{"formula": "CuTi2Sb3", "sg": "P-4m2", "case": "(001) surface plane", "xc": "r²SCAN+rVV10", "surface energy γ [J/m^2]": 0.90}
{"formula": "AlZr4N3", "sg": "P63/mmc", "case": "(10-10) surface", "xc": "r²SCAN+rVV10", "surface energy γ [J/m^2]": 2.06}